Relaxed structures from a DFT study of La on Hf's site next to W on Hf's site in HfO2 (P21/c)

They can include metastable forms, forms that only their symmetry keeps from distorting, and reference structures, such as a clean host or a free molecule. Many lattices were held, and may come from another functional. Learned potentials proposed many of the starting structures, and made any amorphous part.

A supercell with the defect (46 Hf, 1 La, 96 O and 1 W atoms, charge -2, net moment 3 μB), relaxed in HSE06:
144
Lattice="-4.2489 10.3633 -5.2169 4.2489 10.3633 5.2169 11.0918 -5.1816 -5.2374" pbc="T T T"
La 7.87 5.264 -9.002
O 6.088 6.569 -7.875
O 6.517 3.713 -7.684
O 6.684 9.04 -7.747
O 8.452 0.855 -7.032
O 3.336 6.024 -7.03
O 8.463 11.242 -7.042
O 8.568 6.069 -6.882
Hf 5.077 4.97 -6.761
Hf 5.094 10.124 -6.77
Hf 7.29 2.351 -6.303
Hf 7.311 7.52 -6.32
Hf 2.194 7.56 -6.307
O 3.931 8.614 -6.052
O 9.007 -1.691 -6.038
O 9.004 3.439 -6.017
O 3.907 3.455 -6.026
O -1.304 8.74 -6.024
O 9.017 8.653 -6.03
O 10.793 -3.853 -5.474
O 0.663 6.357 -5.38
O 10.793 11.568 -5.359
O 5.727 1.248 -5.335
O 10.851 1.276 -5.342
O 5.738 6.419 -5.313
O 10.896 6.444 -5.316
O 0.608 11.618 -5.328
O 5.709 11.602 -5.347
O 6.216 3.924 -5.1
O 1.157 9.093 -5.121
O 6.219 9.102 -5.127
O -2.159 12.31 -4.463
O 8.028 1.712 -4.403
O 2.945 6.915 -4.43
O 8.018 6.938 -4.377
O 2.916 12.078 -4.427
O 8.002 12.071 -4.434
W -0.471 7.848 -4.335
Hf 9.792 -2.392 -4.16
Hf 4.656 7.991 -4.151
Hf 9.759 7.979 -4.151
Hf 4.631 13.144 -4.151
Hf 9.705 13.129 -4.165
Hf -0.43 13.21 -4.151
Hf 4.651 2.821 -4.138
Hf 9.745 2.804 -4.139
Hf 6.872 0.203 -3.692
Hf 11.992 0.232 -3.722
Hf 1.757 5.43 -3.691
Hf 6.868 5.399 -3.7
Hf 11.973 5.413 -3.707
Hf 1.723 10.537 -3.661
Hf 6.86 10.557 -3.705
Hf 11.961 10.562 -3.715
Hf 6.868 15.761 -3.71
O 8.595 -0.883 -3.429
O 3.492 4.343 -3.441
O 8.582 4.324 -3.423
O 3.513 9.517 -3.436
O 8.59 9.495 -3.427
O 3.479 14.672 -3.437
O 8.571 14.678 -3.442
O -1.286 9.412 -3.323
O 10.384 11.632 -2.751
O 5.307 1.337 -2.722
O 10.404 1.329 -2.741
O 5.314 6.535 -2.724
O 10.395 6.507 -2.732
O 0.224 6.554 -2.704
O 5.325 11.698 -2.74
O 0.219 11.754 -2.706
O 5.303 16.887 -2.746
O 5.781 -1.336 -2.503
O 5.791 3.847 -2.506
O 10.868 3.845 -2.498
O 0.675 3.881 -2.51
O 5.803 9.029 -2.51
O 10.887 9.001 -2.51
O 0.691 14.248 -2.489
O 5.782 14.199 -2.51
O 0.951 9.199 -2.25
O 7.61 0.843 -1.809
O 2.499 0.89 -1.803
O 7.595 6.032 -1.789
O 2.533 6.083 -1.824
O 12.706 6.065 -1.839
O 7.611 11.219 -1.812
O 2.582 11.313 -1.826
O 2.529 16.428 -1.817
Hf 4.216 -0.208 -1.513
Hf -0.895 5.004 -1.531
Hf 4.24 4.991 -1.546
Hf 9.322 4.966 -1.53
Hf -0.826 10.096 -1.482
Hf 9.332 10.145 -1.544
Hf 4.228 10.162 -1.543
Hf -0.914 15.319 -1.527
Hf 4.23 15.304 -1.549
Hf 1.341 2.426 -1.107
Hf 6.439 2.358 -1.085
Hf 11.514 2.372 -1.109
Hf 1.352 7.586 -1.089
Hf 6.443 7.566 -1.088
Hf 11.56 7.567 -1.09
Hf 1.337 12.742 -1.088
Hf 6.448 12.739 -1.088
Hf 1.284 17.899 -1.101
O 3.093 3.499 -0.869
O 8.16 3.433 -0.832
O 13.153 3.502 -0.825
O 3.119 8.633 -0.794
O 8.168 8.628 -0.819
O 3.046 13.846 -0.799
O 4.886 6.447 -0.106
O 9.988 6.439 -0.127
O 4.891 11.62 -0.13
O 0.082 19.316 -0.051
O 5.388 3.945 0.098
O 10.432 3.923 0.108
O 0.236 3.965 0.092
O 5.397 9.118 0.102
O 10.465 9.107 0.105
O 0.243 14.269 0.115
O 5.37 14.268 0.11
O 0.215 9.09 0.183
O 2.08 6.925 0.809
O 7.186 6.915 0.803
O 12.296 6.905 0.788
O 2.094 12.078 0.8
O 7.192 12.089 0.8
O 1.96 17.27 0.809
Hf 3.805 8.003 1.075
Hf 8.9 7.993 1.077
Hf 3.795 13.182 1.078
Hf 6.015 5.406 1.526
Hf 6.012 10.587 1.518
O 2.651 4.38 1.781
O 2.601 9.497 1.796
O 7.739 9.505 1.804
O 2.618 14.689 1.802
O 4.45 6.533 2.499
O 4.456 11.71 2.452
O 4.924 9.045 2.678
Hf 3.324 10.144 3.665
